Ti-Mn compound Ti7Mn2 (C2/m); HSE06; calculated band gap: 0.0 eV
TaMoS3Se (Cm), atomically thin sheet, 3-layer; r2SCAN+D3(BJ) (remark: doubtful); work function: 5.9 eV